Computed values

Compound & Symmetry & Case & Functional & Remark & Result \\
\hline
TaFePt2 & I4/mmm, tetragonal & (1 0 0) slab, 3.8 Å film & HSE06 & - & electronic DOS in a window of about ±0.2 eV centered on the Fermi energy 0.576 states/eV per atom; maximum local spin moment 3.292 Bohr magnetons \\
CsGaBr4 & Pnma & - & MS0 & - & calculated minimum direct band gap 4.109 eV \\
GeSbTe3 & P21/m & - & MS-B86bl & - & electronic DOS in a window of about ±0.4 eV centered on the Fermi energy 0.498 states/eV per atom \\
Cu2Au2In5Sn3 & Fmm2 & - & r²SCAN & - & E_form -0.12 eV atom⁻¹ \\
AgBSe2 & - & Ag_Se^{×} defect (3-fold site) in a sheet, 32-atom cell & PBEsol & doubtful & electron affinity χ 4.20 eV \\
MnNi5 & - & (10-10) film, about 7 Å thick ({11-20} on the underlying hexagonal axes), with Pt for the outermost Ni & vdW-DF-cx & - & electronic DOS in a window of about ±0.2 eV centered on the Fermi energy 1.598 states/eV per atom; spin polarisation near the Fermi level -16.86 %; maximum local spin moment 3.168 Bohr magnetons \\
FeMnNi3 & Imm2, orthorhombic & - & r²SCAN & doubtful: it relaxed to a cell whose proportions differ from the given one's by over 8% & volume per atom 11.5 Å3/atom \\
V5Mo4 & I4/mmm & - & MACE-MPA-0 (machine-learned potential) & without LO-TO splitting & highest Γ-point phonon frequency 277 cm^-1 \\
PdSeICl & P-1 & - & SCAN+rVV10 & doubtful: it includes the strain energy of another functional's geometry & E_form -0.49 eV atom⁻¹ \\
TiWP2 & P-3m1, trigonal & V_Ti^{×} defect, 36-atom cell, from the pure elements & PBEsol & - & formation enthalpy 3.64 eV \\
V2W5 & C2/m, monoclinic & - & PBEsol & - & calculated band-gap energy 0.00 eV \\
ordered Mg0.25Zn0.75Se & P-43m, cubic & Sb_Se defect, 1 in 16 & r2SCAN+D3(BJ)-ATM & - & calculated max. energy gap near E_F 1.588 eV; calculated energy separation between the highest filled and lowest empty states 0.000 eV \\
Y4SnPTe2 & P2/m & S substituting for Te (site 1 of 2), 1 in 8 & r2SCAN+SOC & doubtful: it includes the strain energy of another functional's geometry & substitution energy E_sub -0.55 eV \\
ScPd2Sn & - & slab model of the (10-10) surface, about 12 Å thick (on the ordered crystal's own axes), with Pt for the outermost Pd & v2-sregTM & - & work function φ 4.07 eV \\
Mg4NiRhCo2Sb4 & I222 & - & r²SCAN & - & ρ_calc 6.404 g/cm3; mean nearest-neighbour (NN) spacing 2.642 angstrom; cell length a 5.999 angstrom; b-axis lattice constant 6.033 angstrom; c-axis length 12.38 angstrom; mean separation ⟨d⟩ between rhodium and its 12 closest neighbors 2.806 angstrom \\
SiN2 & Pa-3 & Bi substituting for Si, 1 in 16 & PBEsol & - & calculated max. energy gap near E_F 1.870 eV; calculated energy separation between the highest filled and lowest empty states 0.000 eV \\
ordered Ga0.5Al0.5Sb & I-42d, tetragonal & (1 1 0) slab, 8.7 Å film & MS0 & - & VBM depth below vacuum 4.92 eV \\
Cs2NbCl4Br2 & I4/mmm & - & TPSS & doubtful: it includes the strain energy of another functional's geometry & E_form -1.58 eV atom⁻¹ \\
Pd9Cu2Bi & P4/mmm, tetragonal & Au_Pd defect (site 2 of 4), 1 in 18 & r2SCAN+rVV10 & - & electronic DOS in a window of about ±0.4 eV centered on the Fermi energy 0.756 states/eV per atom \\
calcium stannate & - & slab model of the (110) surface, about 12 Å thick (on the ordered crystal's own axes), with Sr for the outermost Ca & HISS & doubtful: the cells may differ in a second way, such as a distortion that only some of them made, so their differences needn't come from the stated change & VBM depth below vacuum 6.84 eV \\
Nb3Mn2Ru & P4/mmm, tetragonal & - & r²SCAN & - & cell length a 3.082 angstrom; c-axis length 9.302 angstrom \\
TlI3 & Pnma & (010) surface, 15.5 Å film & PBEsol & - & electron affinity χ 4.51 eV \\
CaMnF6 & R-3, rhombohedral & Mn_i^{×} defect, 32-atom cell & HSE06 & doubtful & calculated max. energy gap near E_F 2.265 eV \\
SrMg3Cu & P21/m, monoclinic & - & r2SCAN+rVV10 & - & electronic DOS in a window of about ±0.2 eV centered on the Fermi energy 0.494 states/eV per atom \\